amorphous oxide of In and Ga in the atomic ratio 1:5, O atom (bonded to 2 Ga at 1.78 to 1.79 Å), pristine, quenched model 6 | HSE06 on r2SCAN geometries (remark: such values missed their lab check; a learned potential made the glass) | quadrupole coupling C_Q of ¹⁷O -5.04 MHz
amorphous oxide of In and Zn in the atomic ratio 1:5, O atom (bonded to 4 Zn at 1.88 to 2.01 Å), pristine, quenched model 4 | HSE06 on r2SCAN geometries (remark: such values missed their lab check; a learned potential made the glass) | quadrupole coupling C_Q of ¹⁷O 1.22 MHz
amorphous Ga-Zn oxide (Ga:Zn = 5:1), O atom (bonded to 3 Ga; 3.81 Å from the defect) at an O vacancy (charge 0; the missing O was bonded to 3 Ga; nearest metals Ga at 1.5 Å, Ga at 1.7 Å, Ga at 2.9 Å, Ga at 3.0 Å and Zn at 3.5 Å) | LAK on r2SCAN geometries (remark: such values missed their lab check; a learned potential made the glass) | quadrupole coupling C_Q of ¹⁷O 4.92 MHz
amorphous oxide of Ga and Zn in the atomic ratio 1:1, O atom (bonded to 2 Ga and 1 Zn at 1.81 to 2.09 Å), pristine, quenched model 4 | HSE06 on r2SCAN geometries (remark: such values missed their lab check; a learned potential made the glass; the sign means little, as η is near 1) | quadrupole coupling C_Q of ¹⁷O -4.61 MHz
amorphous In-Ga oxide (In:Ga = 1:1), O atom (bonded to 2 In and 1 Ga at 1.85 to 2.13 Å) (the higher in coupling of 2 such), defect-free, quenched sample 8 | HSE06 on r2SCAN geometries (remark: such values missed their lab check; a learned potential made the glass) | quadrupole coupling C_Q of ¹⁷O 5.40 MHz
Ga2O3 in the amorphous state, O atom (bonded to 3 Ga; 3.14 Å from the defect) at interstitial H (charge +1; as a hydroxyl; nearest metals Ga at 2.3 Å, Ga at 2.6 Å, Ga at 2.7 Å, Ga at 2.7 Å and Ga at 2.9 Å) | LAK on r2SCAN geometries (remark: such values missed their lab check; a learned potential made the glass) | quadrupole coupling C_Q of ¹⁷O 4.52 MHz
amorphous oxide with a metal composition of In:Ga:Zn = 1:3:6, O atom (bonded to 1 Ga and 3 Zn; 3.14 Å from the defect) at interstitial H (charge -1; as H on metal; nearest metals Zn at 1.6 Å, Zn at 1.8 Å, Zn at 2.6 Å, Ga at 2.9 Å and Ga at 3.4 Å) | HSE06 on r2SCAN geometries (remark: such values missed their lab check; a learned potential made the glass; usually not the lowest form at this charge; includes a lasting rearrangement of the glass) | quadrupole coupling C_Q of ¹⁷O -3.02 MHz
amorphous oxide of Ga and Zn in the atomic ratio 1:5, O atom (bonded to 4 Zn; 3.55 Å from the defect) at an O vacancy (charge 0; the missing O was bonded to 4 Zn; nearest metals Zn at 1.5 Å, Zn at 1.7 Å, Zn at 2.4 Å, Zn at 2.9 Å and Zn at 3.0 Å) | r2SCAN meta-GGA (remark: such values missed their lab check; a learned potential made the glass; includes a lasting rearrangement of the glass) | quadrupole coupling C_Q of ¹⁷O -1.78 MHz | field-gradient asymmetry η 0.44
amorphous oxide of Ga and Zn in the atomic ratio 2:1, O atom (bonded to 3 Ga; 3.81 Å from the defect) at interstitial H (charge -1; as a hydroxyl; nearest metals Ga at 2.4 Å, Zn at 2.5 Å, Zn at 3.1 Å, Ga at 3.1 Å and Zn at 3.2 Å) | HSE06 on r2SCAN geometries (remark: such values missed their lab check; a learned potential made the glass; it may ionize in a larger cell; metals trap two of the electrons) | quadrupole coupling C_Q of ¹⁷O 4.89 MHz
amorphous oxide with a metal composition of In:Ga:Zn = 1:2:1, O atom (bonded to 2 In, 1 Ga and 1 Zn; 2.70 Å from the defect) at an O vacancy holding one H (charge +1; as H on metal; the missing O was bonded to 2 In and 1 Ga; nearest metals Ga at 1.9 Å, In at 2.3 Å, In at 2.3 Å, Zn at 3.0 Å and In at 3.7 Å) | HSE06 on r2SCAN geometries (remark: such values missed their lab check; a learned potential made the glass) | quadrupole coupling C_Q of ¹⁷O -3.87 MHz
amorphous oxide with a metal composition of In:Ga:Zn = 1:3:2, O atom (bonded to 2 Ga and 1 Zn; 3.81 Å from the defect) at interstitial H (charge -1; as a hydroxyl; nearest metals Zn at 2.6 Å, Zn at 2.7 Å, Ga at 2.7 Å, In at 2.8 Å and Ga at 2.9 Å) | HSE06 on r2SCAN geometries (remark: such values missed their lab check; a learned potential made the glass; metals trap two of the electrons, and in HSE06 such forms are almost never as stable as charge +1; the sign means little, as η is near 1) | quadrupole coupling C_Q of ¹⁷O 5.41 MHz
amorphous oxide with a metal composition of In:Ga:Zn = 1:4:1, O atom (bonded to 2 Ga and 1 Zn; 2.66 Å from the defect) at interstitial H (charge -1; as H on metal; nearest metals Ga at 1.7 Å, Zn at 1.9 Å, Ga at 2.5 Å, Ga at 2.6 Å and Ga at 3.2 Å) | HSE06 on r2SCAN geometries (remark: such values missed their lab check; a learned potential made the glass; usually not the lowest form at this charge) | quadrupole coupling C_Q of ¹⁷O 5.14 MHz
amorphous oxide with a metal composition of In:Ga:Zn = 1:1:2, O atom (bonded to 1 Ga and 2 Zn at 1.80 to 1.99 Å), pristine, quenched model 8 | r2SCAN meta-GGA (remark: such values missed their lab check; a learned potential made the glass) | quadrupole coupling C_Q of ¹⁷O -3.71 MHz | field-gradient asymmetry η 0.65
amorphous oxide of In and Zn in the atomic ratio 5:1, O atom (bonded to 4 In at 2.06 to 2.32 Å), pristine, quenched model 4 | HSE06 on r2SCAN geometries (remark: such values missed their lab check; a learned potential made the glass) | quadrupole coupling C_Q of ¹⁷O -2.13 MHz
amorphous oxide of In and Ga in the atomic ratio 2:1, O atom (bonded to 3 In and 1 Ga; 2.67 Å from the defect) at an O vacancy (charge 0; the missing O was bonded to 4 In; nearest metals In at 1.8 Å, In at 1.9 Å, In at 2.4 Å, In at 2.5 Å and Ga at 3.5 Å) | LAK on r2SCAN geometries (remark: such values missed their lab check; a learned potential made the glass) | quadrupole coupling C_Q of ¹⁷O 2.08 MHz
amorphous oxide of In and Ga in the atomic ratio 1:2, O atom (bonded to 1 In and 2 Ga at 1.87 to 2.05 Å), pristine, quenched model 7 | HSE06 on r2SCAN geometries (remark: such values missed their lab check; a learned potential made the glass) | quadrupole coupling C_Q of ¹⁷O 4.97 MHz
amorphous oxide with a metal composition of In:Ga:Zn = 3:2:1, O atom (bonded to 2 In and 1 Ga; 2.70 Å from the defect) at interstitial H (charge -1; as a hydroxyl; nearest metals In at 2.5 Å, In at 2.6 Å, Ga at 2.6 Å, In at 2.6 Å and In at 2.8 Å) | LAK on r2SCAN geometries (remark: such values missed their lab check; a learned potential made the glass; it may ionize in a larger cell; metals trap two of the electrons, and in HSE06 such forms are almost never as stable as charge +1) | quadrupole coupling C_Q of ¹⁷O 3.22 MHz
amorphous oxide of In and Zn in the atomic ratio 1:2, O atom (bonded to 1 In and 4 Zn; 1.98 Å from the defect) at interstitial H (charge +1; as a hydroxyl; nearest metals Zn at 2.4 Å, Zn at 2.5 Å, Zn at 2.5 Å, In at 2.6 Å and Zn at 2.6 Å) | LAK on r2SCAN geometries (remark: such values missed their lab check; a learned potential made the glass; the sign means little, as η is near 1) | quadrupole coupling C_Q of ¹⁷O -1.25 MHz
amorphous oxide with a metal composition of In:Ga:Zn = 2:3:1, O atom (bonded to 2 In and 1 Ga; 3.71 Å from the defect) at interstitial H (charge +1; as a hydroxyl; nearest metals Ga at 2.4 Å, In at 2.5 Å, Ga at 2.5 Å, Ga at 2.8 Å and Ga at 3.0 Å) | LAK on r2SCAN geometries (remark: such values missed their lab check; a learned potential made the glass; includes a lasting rearrangement of the glass) | quadrupole coupling C_Q of ¹⁷O 5.79 MHz
amorphous oxide of In and Zn in the atomic ratio 2:1, O atom (bonded to 3 In and 1 Zn at 1.95 to 2.33 Å), pristine, quenched model 6 | HSE06 on r2SCAN geometries (remark: such values missed their lab check; a learned potential made the glass) | quadrupole coupling C_Q of ¹⁷O 1.41 MHz
amorphous oxide of In and Ga in the atomic ratio 3:1, O atom (bonded to 3 In and 1 Ga at 2.04 to 2.40 Å), pristine, quenched model 5 | HSE06 on r2SCAN geometries (remark: such values missed their lab check; a learned potential made the glass) | quadrupole coupling C_Q of ¹⁷O -2.67 MHz
amorphous oxide with a metal composition of In:Ga:Zn = 3:1:2, O atom (bonded to 2 In and 2 Zn; 3.45 Å from the defect) at interstitial H (charge -1; as a hydroxyl; nearest metals Ga at 2.6 Å, In at 2.7 Å, In at 2.7 Å, Zn at 2.8 Å and Zn at 2.8 Å) | r2SCAN meta-GGA (remark: such values missed their lab check; a learned potential made the glass; metals trap two of the electrons, and in HSE06 such forms are almost never as stable as charge +1; includes a lasting rearrangement of the glass; the sign means little, as η is near 1) | quadrupole coupling C_Q of ¹⁷O -2.83 MHz | field-gradient asymmetry η 0.93
amorphous oxide with a metal composition of In:Ga:Zn = 2:1:3, O atom (bonded to 1 In and 3 Zn; 3.72 Å from the defect) at interstitial H (charge +1; as a hydroxyl; nearest metals Zn at 2.4 Å, In at 2.5 Å, Zn at 2.7 Å, In at 2.7 Å and Ga at 3.0 Å) | LAK on r2SCAN geometries (remark: such values missed their lab check; a learned potential made the glass; includes a lasting rearrangement of the glass) | quadrupole coupling C_Q of ¹⁷O 3.06 MHz
amorphous oxide with a metal composition of In:Ga:Zn = 5:1:6, O atom (bonded to 1 In and 3 Zn; 3.01 Å from the defect) at an O vacancy holding one H (charge -1; as H on metal; the missing O was bonded to 2 In and 1 Ga; nearest metals Ga at 1.6 Å, In at 1.7 Å, In at 2.4 Å, Zn at 3.3 Å and Zn at 3.7 Å) | LAK on r2SCAN geometries (remark: such values missed their lab check; a learned potential made the glass; it may ionize in a larger cell; metals trap two of the electrons, and in HSE06 such forms are almost never as stable as charge +1) | quadrupole coupling C_Q of ¹⁷O 2.68 MHz